Within PET-OMAD-S (machine-learned potential), ordered Sn0.125Si0.875C [R3m, rhombohedral] (+1% uniaxial strain along [11-20]) is found to have a strain energy of 1.277 meV atom⁻¹ and a uniaxial stress (tension positive) of 3.759 GPa.
Within CHGNet 0.3.0 (machine-learned potential), Sc3In2Ga3 [P-6m2] (+1% uniaxial strain along [0001]) is found to have a strain energy of 0.356 meV atom⁻¹ and a uniaxial stress (tension positive) of 0.613 GPa.